Computed values

ZrO2:Sn (polar orthorhombic, Pca2_1) with Sn on 3.12% of cation sites and 1.56% of O sites vacant, the vacancies uncompensated (stress-free, one quasi-random Zr31SnO63 cell, uniform polarization reversal with the polar and spacer layers swapping roles) was studied in LDA (remark: the same calculation in r2SCAN+rVV10 missed its lab check; real films switch at far lower fields), where its intrinsic coercive field from the path's steepest slope (forward) equals 9.4 MV/cm and its intrinsic coercive field from the path's steepest slope (backward) equals 7.3 MV/cm.

Sc-doped polar orthorhombic Hf0.5Zr0.5O2 (Pca2₁) with Sc on 6.25% of cation sites and charge-compensating vacancies on 1.56% of O sites ((111) film at +2% biaxial strain, one quasi-random Hf15Zr15Sc2O63 cell, uniform polarization reversal through the tetragonal structure) was studied in r²SCAN (remark: the same calculation in r2SCAN+rVV10 missed its lab check; real films switch at far lower fields), where its intrinsic coercive field from the path's steepest slope (forward) equals 7.4 MV/cm and its intrinsic coercive field from the path's steepest slope (backward) equals 7.3 MV/cm.

polar orthorhombic (Pca21) ZrO2 with Si on 6.25% of the cation sites ((001) film at -2% biaxial strain, one quasi-random Zr30Si2O64 cell, uniform polarization reversal through the tetragonal structure) was studied in r²SCAN (remark: the same calculation in r2SCAN+rVV10 missed its lab check; real films switch at far lower fields), where its intrinsic coercive field from the path's steepest slope (forward) equals 16.1 MV/cm and its intrinsic coercive field from the path's steepest slope (backward) equals 16.7 MV/cm.

Within PBEsol, Er-substituted wurtzite GaN (8.33% cation-site substitution) (stress-free, one quasi-random Ga44Er4N48 cell, uniform polarization reversal through the layered hexagonal structure) (remark: the same calculation in r2SCAN+rVV10 missed its lab check; real films switch at far lower fields) is found to have an intrinsic coercive field from the path's steepest slope (forward) of 34.6 MV/cm and an intrinsic coercive field from the path's steepest slope (backward) of 34.7 MV/cm.